First-principles data

formula & symmetry & system & functional & remark & formation energy with Fermi level in mid gap [eV] & most stable charge with Fermi level in mid gap [e] \\
\hline
zinc-blende CdTe & F-43m & Bi on Cd's site, with the pure elements as reservoirs & rev-vdW-DF2 with HSE06 band edges & not checked against measurements & 1.24 & 1 \\
cubic ordered In0.75Al0.25As & P-43m & manganese-on-indium substitution (MnIn), ordered compound, μ_i set to the pure elements & r²SCAN+rVV10 with HSE06 band edges & not checked against measurements & 0.59 & -1 \\